Simulation summary

| crystal | symmetry | case | theory | result |
|---|---|---|---|---|
| orthorhombic Nb6GaC4 | Cmcm | - | DFT-r2SCAN | mean net atomic charge of Nb from Bader analysis 1.42 e; mean net atomic charge of Ga from Bader analysis -1.09 e; mean net atomic charge of C from Bader analysis -1.85 e |
| tetragonal Ca2HfIr4Ge3 | P-4m2 | - | DFT-r2SCAN | ratio of absorption cross-section to particle volume for a small sphere suspended in water at wavelengths of 400 to 700 nm 15 μm²/μm³; ratio of absorption cross-section to particle volume for a small sphere suspended in water at wavelengths of 700 to 1350 nm 5.7 μm²/μm³ |
| orthorhombic BaPdAl2 | Cmcm | - | DFT-r2SCAN | worst-axis ρ0λ 26.3 ×10⁻¹⁶ Ω m² |
| hexagonal Zr2InN | P6_3/mmc | - | DFT-r2SCAN | In NQCC (absolute value) 453 MHz; highest zero-field quadrupole resonance frequency of the In nuclei 75.5 MHz; Vzz(N) -0.13 ×10²¹ V/m²; electric field gradient asymmetry η at the nitrogen nucleus 0.00; N NQCC (absolute value) 0.062 MHz; highest zero-field quadrupole resonance frequency of the N nuclei 0.047 MHz |
| tetragonal ordered NiSe0.5S0.5 | I-42d | - | DFT-r2SCAN | μ_Ni 0.21 Bohr magnetons; μ_Se 0.04 Bohr magnetons |
| orthorhombic PdAu5 | Cmmm | - | DFT-r2SCAN | bulk modulus K 158 GPa |
| triclinic VN3S2Cl2 | P-1 | - | r²SCAN+rVV10 | bulk modulus K 18 GPa |
| CuNiCoF6 | C2/c | - | r²SCAN+U | elastic tensor component C11 163 GPa; elastic tensor component C12 87.8 GPa; elastic tensor component C13 76.8 GPa; elastic tensor component C22 148 GPa; elastic tensor component C23 76.1 GPa; elastic tensor component C33 107 GPa |
| cubic LiCu3MnSe4 | P-43m | - | DFT-r2SCAN | real part ε1 of the complex permittivity for 633 nm light 4.3; imaginary part of the dielectric function at 633 nm 1.5 |
| hexagonal Ba3SmRu2O9 | P6_3/mmc | recoil-free γ-ray resonance absorption by ruthenium-99 | DFT-r2SCAN | Ru Mössbauer shift δ (w.r.t. Ru metal) -0.06 mm/s; electric quadrupole interaction parameter eQV_zz for ruthenium -0.76 mm/s; Vzz(Ru) -9.86 ×10²¹ V/m²; electric field gradient asymmetry η at the ruthenium nucleus 0.08 |
| BaAgIn3 | Cmcm | - | DFT-r2SCAN | imaginary part of the interband dielectric function at 3 eV 12; imaginary part of the interband dielectric function at 5 eV 3.8 |
| triclinic AgFeV2O7 | P-1 | - | r²SCAN+U | B/G ratio 2.45; longitudinal sound velocity vL 5.59 km/s; transverse speed of sound 2.87 km/s; average sound speed v_avg 3.22 km/s; characteristic Debye temperature Θ 409 K; minimum phonon thermal conductivity 1.1 W m⁻¹ K⁻¹ |